We ran r2SCAN+rVV10 on rev-vdW-DF2 geometries on an ordered monolayer of the carboxylic acid C7H6O2 (R-COOH → RCOO* + ½ H2, R = phenyl) on bare Au(111) (4.58 molecules per nm², 2 per cell) (remark: not checked against measurements; without the herringbone reconstruction) and found that its reaction energy per molecule (from the uncoated surface and the gas, negative if favourable) is -0.22 eV and its work function of the uncoated surface is 5.29 eV.